DFT results

With HSE06+D3, we obtain for Ga<sub>9</sub>S<sub>3</sub>Se<sub>5</sub>Te (P31m, trigonal) (closely spaced dopants) a lattice constant a of 6.472 Å, a lattice constant c of 24.43 Å and a shortest distance between the two Te atoms of 3.737 Å.

Calculations on a Mn-on-vanadium substitution (Mn<sub>V</sub>) in CsOS<sub>2</sub>V<sub>2</sub> (P4/mmm, tetragonal) (on 1 of 8 sublattice sites) with r²SCAN yield a lattice constant a of 3.981 Å, a lattice constant c of 7.591 Å, a mean distance from the doped site to its 2 nearest neighbours of 2.049 Å and a change in volume per atom of 0.832 %.

Calculations on Cu<sub>2</sub>IrNi<sub>5</sub> (Immm, orthorhombic) with GGA-PBEsol yield a lattice constant a of 4.997 Å, a lattice constant b of 5.016 Å, a lattice constant c of 7.088 Å, a density of 11.46 g/cm³, a mean distance to the nearest neighbour of 2.498 Å and a mean distance from Cu to its 12 nearest neighbours of 2.504 Å.

With r2SCAN+D3(BJ), we obtain for 2H-TaS2 (P63/mmc) a lattice constant a of 3.319 Å and a lattice constant c of 12.10 Å. Experiment gives it a = 3.34 Å (2H).

With r²SCAN, we obtain for a Sb-on-Ge substitution (Sb<sub>Ge</sub>) (next to 5 Ge, 2 Nb and 3 Ti) in Ge<sub>6</sub>Nb<sub>2</sub>Ti (C222, orthorhombic) (on 1 of 24 sublattice sites) a lattice constant a of 4.973 Å, a lattice constant b of 8.643 Å, a lattice constant c of 6.798 Å, a mean distance from the doped site to its 10 nearest neighbours of 2.856 Å and a change in volume per atom of 1.300 %.

Calculations on a Ni-on-Fe substitution (Ni<sub>Fe</sub>) (site 4 of 4) in Co<sub>2</sub>Fe<sub>13</sub>Pt (P4/mmm, tetragonal) (7.69% Ni doping) with r²SCAN yield a lattice constant a of 5.749 Å, a lattice constant c of 5.769 Å, a mean distance from the doped site to its 8 nearest neighbours of 2.514 Å and a change in volume per atom of 0.077 %.

With r2SCAN+rVV10, we obtain for As substituting for Se (site 2 of 2) in Mo2SSe2Te (R3m) (1 in 8) a lattice constant a of 3.337 Å, a lattice constant c of 38.75 Å, a mean distance from the doped site to its 3 nearest neighbours of 2.498 Å and a change in volume per atom of -1.122 %.

With r²SCAN, we obtain for V3C (Pmmn) a lattice constant a of 4.184 Å, a lattice constant b of 7.871 Å and a lattice constant c of 2.797 Å.

Calculations on a Se-on-P substitution (Se<sub>P</sub>) (site 1 of 2) in Ir<sub>2</sub>LaO<sub>2</sub>P<sub>2</sub>Y (P4mm, tetragonal) (on 1 of 8 sublattice sites) with r²SCAN yield a lattice constant a of 3.971 Å, a lattice constant c of 8.490 Å, a mean distance from the doped site to its 4 nearest neighbours of 2.754 Å and a change in volume per atom of 1.625 %.

With HSE, we obtain for a S-on-Cl substitution (S<sub>Cl</sub>) (4-fold site) in AuCl<sub>4</sub>Rb (C2/c, monoclinic) (on 1 of 24 sublattice sites) a lattice constant a of 12.59 Å, a lattice constant b of 6.053 Å, a lattice constant c of 10.37 Å, a mean distance from the doped site to its nearest neighbour of 2.255 Å and a change in volume per atom of 0.737 %.

Calculations on a slab model of the (110) surface of CdLu (~13 Å thick) with GGA-PBEsol yield a lattice constant a of 3.609 Å, a lattice constant b of 5.104 Å, a mean distance to the nearest neighbour of 3.110 Å and a height between the outermost atoms of 10.21 Å.

Calculations on an I-on-Se substitution (I<sub>Se</sub>) (site 3 of 7) in ordered GaTe<sub>0.125</sub>Se<sub>0.875</sub> (P1, triclinic) (on 1 of 14 sublattice sites) with r2SCAN+D3(BJ) yield a lattice constant a of 3.834 Å, a lattice constant b of 6.640 Å, a lattice constant c of 16.74 Å, a mean distance from the doped site to its 3 nearest neighbours of 2.789 Å and a change in volume per atom of 2.110 %.

With r2SCAN+D3(BJ), we obtain for B substituting for Se in β-GaSe (P63/mmc) (1 in 16) a lattice constant a of 3.762 Å, a lattice constant c of 15.79 Å, a mean distance from the doped site to its 3 nearest neighbours of 2.042 Å and a change in volume per atom of -1.625 %.

Calculations on BrPoRh (C2/m, monoclinic) with HSE06+D3 yield a lattice constant a of 13.49 Å, a lattice constant b of 3.796 Å, a lattice constant c of 6.859 Å, a density of 8.463 g/cm³, a mean distance to the nearest neighbour of 2.630 Å and a β of the conventional cell of 118.9 °.

With GGA-PBEsol, we obtain for Cd3ZnS4 (Cm) a lattice constant a of 6.979 Å, a lattice constant b of 4.032 Å, a lattice constant c of 13.49 Å, a density of 4.716 g/cm³, a mean distance to the nearest neighbour of 2.446 Å and a mean distance from Zn to its 4 nearest neighbours of 2.391 Å.

Calculations on a Cu-on-Pd substitution (Cu<sub>Pd</sub>) in O<sub>6</sub>PdPt<sub>2</sub>Sr (Cmmm, orthorhombic) (on 1 of 4 sublattice sites) with r²SCAN yield a lattice constant a of 7.336 Å, a lattice constant b of 10.39 Å, a lattice constant c of 3.213 Å, a mean distance from the doped site to its 4 nearest neighbours of 1.980 Å and a change in volume per atom of -0.507 %.